When Hg2Zn3Se2S2Te (space group Pm) is calculated with PET-OMAD-S (machine-learned potential), the transverse sound velocity v$_t$ of the polycrystalline aggregate is 1.779 km s⁻¹ and the Debye temperature Θ$_D$ from the average sound velocity is 204.5 K.
When Ca$_3$STe$_2$ (space group P$\bar{3}$m1, #164) is calculated with DFT-HSE06, the a is 4.342 Å, the lattice constant c is 10.72 Å, the crystallographic density D$_x$ is 3.867 g/cc, the avg. NN distance r$_{NN}$ is 3.048 Å and the shortest interatomic contact is 2.952 Å.
We ran DFT-r2SCAN on the (001) face of Mn$_3$P (space group Cmcm, #63) (3.4 Å thick) (remark: not the ground state) and found that its magnetic moment is 2.95 μ_B/atom.
When the (100) surface of BaRhGe3 (space group I4mm) (9.0 Å film) is calculated with DFT-PBEsol, the calculated bandgap energy is 0.00 eV.
We ran DFT-HSE06 on substitutional In on the Sn site (In$_\text{Sn}$) (next to 3 Mg and 6 Yb) in YbMgSn (space group P31m, #157) (site fraction 1/9) (remark: 4f levels left out) and found that its calculated largest energy gap near the Fermi level is 0.270 eV and its calculated HOMO-LUMO gap is 0.000 eV.
We ran DFT-PBEsol on the (11$\bar{2}$0) face of Pd$_3$Ge$_4$ (space group R$\bar{3}$m, #166) (5.9 Å thick) and found that its WF is 4.67 eV.
When the (101) face of PdFeOTe (space group P4/nmm, #129) (3.5 Å thick) is calculated with BEEF-vdW (remark: doubtful: the cells may differ in a second way, such as a distortion that only some of them made, so their differences needn't come from the stated change), the WF is 5.00 eV.
When a neutral W-site vacancy (V$_\text{W}$) in TaW$_2$ (space group I4/mmm, #139) (supercell size: 27 atoms) is calculated with DFT-r2SCAN, the mean density of states in a window of roughly ±0.4 eV centred on E$_F$ is 0.484 states/eV per atom.
When TaWS$_4$ (space group Pmmn, #59) is calculated with MS-PBEl, the mean density of states in a window of roughly ±0.4 eV centred on E$_F$ is 0.413 states/eV per atom.
We ran vdW-DF3-opt1 on a neutral Ga-site vacancy (V$_\text{Ga}$) in RuNiGaAl (space group Pmmm, #47) (supercell size: 32 atoms) and found that its mean density of states in a window of roughly ±0.4 eV centred on E$_F$ is 0.272 states/eV per atom.
We ran DFT (LDA) on neutral In on the As site (In$_\text{As}$) (site 7 of 7) in In$_7$AlPAs$_7$ (space group Pmm2, #25) (supercell size: 32 atoms) and found that its calculated HOMO-LUMO gap is 0.000 eV.
When the (001) face of ScAu$_2$Si (space group Cmcm, #63) (13.9 Å thick) is calculated with DFT-PBEsol, the avg. NN distance r$_{NN}$ is 2.531 Å, the slab thickness between the outermost nuclei is 12.56 Å and the shortest interatomic contact is 2.361 Å.
When the (001) surface of V2Ni3 (space group Cmcm) (8.2 Å film) is calculated with PET-OMat-S (machine-learned potential), the surface energy per unit area is 2.36 J/m^2.
We ran optPBE-vdW on Al substituting for Zn (site 4 of 6) in MgZn3S2Se2 (space group P3m1) (1 in 18) and found that its calculated largest energy gap near the Fermi level is 1.154 eV and its calculated HOMO-LUMO gap is 0.000 eV.
We ran DFT-HSE06 on a neutral Ga vacancy in Ca5GaGe2 (space group I4/mcm) (32-atom cell, from the pure elements) (remark: doubtful: it includes the strain energy of another functional's geometry) and found that its E$_f$ is 0.95 eV.
When the (0001) surface of Fe3Pt (space group P63/mmc) (19.2 Å film) is calculated with DFT-r2SCAN, the WF is 5.03 eV.
When a neutral Ba-site vacancy (V$_\text{Ba}$) (8-fold site) in Ba$_4$Mg$_5$La (space group P4/mmm, #123) (40 atoms per supercell, pure elements as reference) is calculated with r2SCAN+D4 (remark: doubtful: it includes the strain energy of another functional's geometry), the E$_f$ is 1.29 eV.
We ran DFT-r2SCAN on the (010) surface of Sr3InAlSi2 (space group Imm2) (9.5 Å film) and found that its WF is 3.20 eV.
We ran DFT-HSE06 on the (010) face of Cd$_4$ZnS$_4$Se (space group Imm2, #44) (8.1 Å thick) and found that its IP is 6.36 eV.
When Hf substituting for Bi in BiAlF6 (space group R-3) (1 in 4) is calculated with MACE-MPA-0 (machine-learned potential) (remark: doubtful: it relaxed to a cell whose proportions differ from the given one's by over 8%), the substitution energy E$_{sub}$ is -5.06 eV.
We ran vdW-DF on Nb$_6$WZn (space group I4/mmm, #139) and found that its mean density of states in a window of roughly ±0.4 eV centred on E$_F$ is 1.009 states/eV per atom.
When a neutral Ti-on-Al antisite (6-fold site) in Ti3Al3Si2C4 (space group P-3m1) (48-atom cell) is calculated with DFT-PBEsol, the mean density of states in a window of roughly ±0.4 eV centred on E$_F$ is 0.239 states/eV per atom.
We ran OFR2 on substitutional Fe on the W site (Fe$_\text{W}$) in ZrNbW$_4$ (space group F$\bar{4}$3m, #216) (site fraction 1/16) and found that its mean density of states in a window of roughly ±0.4 eV centred on E$_F$ is 0.716 states/eV per atom.
When substitutional Bi on the Te site (Bi$_\text{Te}$) (site 1 of 3) in Ag$_2$SnTe$_3$ (space group Fdd2, #43) (site fraction 1/12) is calculated with DFT-HSE06 (remark: doubtful: it includes the strain energy of another functional's geometry), the substitution energy E$_{sub}$ is 1.01 eV.
We ran r2SCAN+rVV10 on neutral B on the Fe site (B$_\text{Fe}$) in Ti$_2$FeRh$_5$B$_2$ (space group P4/mbm, #127) (40 atoms per supercell, pure elements as reference) (remark: doubtful: it includes the strain energy of another functional's geometry) and found that its E$_f$ is 0.11 eV.
We ran PET-MAD-S 1.6 (machine-learned potential) on Al6AsSb5 (space group C2) and found that its Voigt–Reuss–Hill shear modulus is 29.13 GPa, its Young's modulus E in the Hill approximation is 73.87 GPa, its ν$_{VRH}$ is 0.268, its theoretical Vickers hardness (H$_v$, empirical model) is 4.399 GPa, its isotropic aggregate V$_P$ is 4.718 km s⁻¹ and its transverse sound velocity v$_t$ of the polycrystalline aggregate is 2.657 km s⁻¹.
We ran r2SCAN+rVV10 on the neutral Ti(Mo) defect (site 1 of 2) in WTiMo2Te8 (space group P1) (24-atom cell) and found that its mean density of states in a window of roughly ±0.4 eV centred on E$_F$ is 0.592 states/eV per atom.
We ran DFT-PBEsol on V$_4$Ni$_2$P$_3$ (space group Amm2, #38) and found that its atomic volume is 11.6 A^3/atom.
When a neutral Li interstitial in Ga5Al2P7 (space group R3m) (42-atom cell) is calculated with r2SCAN+D4 (remark: doubtful), the total spin moment per cell is 0.000 μ_B and the maximum site-projected spin moment is 0.000 μ_B.
When Na2ScCrSe4 (space group P2/m) is calculated with HSEsol, the calculated largest energy gap near the Fermi level is 1.196 eV, the calculated HOMO-LUMO gap is 1.196 eV and the maximum site-projected spin moment is 3.198 μ_B.
When NaCrF$_6$ (space group Fm$\bar{3}$m, #225) is calculated with DFT (LDA), the spin polarization P close to the Fermi level is 97.76 % and the maximum site-projected spin moment is 0.795 μ_B.
We ran DFT-r2SCAN on V3Cr (space group P4/mmm) and found that its mean density of states in a window of roughly ±0.4 eV centred on E$_F$ is 1.343 states/eV per atom.